monoclinic ZrTi3Ni4In2Sb2 (#5) was studied in r2SCAN+rVV10 (remark: doubtful), where its effective mass of electrons equals 0.68 m₀.
The (110) surface of orthorhombic MnFeNi2 (#47) (8.1 Å thick film) was studied in GGA-PBEsol (remark: not the ground state), where its surface energy σ equals 2.5 J/m².
A (110) surface slab of Ca3Ga4Si2 (≈8-Å-thick layer with the outermost Ca substituted by Y, indices in the ordered crystal's lattice basis) was studied in HSE, where its calculated band gap Eg equals 0.0 eV.
Within r2SCAN+D3(BJ)-ATM, the (010) surface of orthorhombic LaYPd2In4 (#38) (4.6 Å thick film) (remark: doubtful) is found to have a D(E) averaged from about 0.2 eV below to about 0.2 eV above EF of 0.476 states/eV per atom.
Within r²SCAN, a neutral missing O atom in tetragonal Cs5CuO2Te (#123) (36 atoms per supercell, pure elements as reference) is found to have a formation enthalpy of 4.6 eV.
Within SCAN, InAgGa2S4 (I4/m) (remark: doubtful: it includes the strain energy of another functional's geometry) is found to have a mixing energy relative to InGaS2 and AgGaS2 in the I4/mcm structure of 22.9 meV/atom.
The (010) surface of orthorhombic SrLaAuSTe2 (#63) (7.2 Å thick film) was studied in PBEsol+D3(BJ), where its electron affinity (EA) equals 2.9 eV.
Within HSE, Al substituting for In in Ti2InN (R-3m) (1 in 7) is found to have a substitution energy E_sub of -0.3 eV.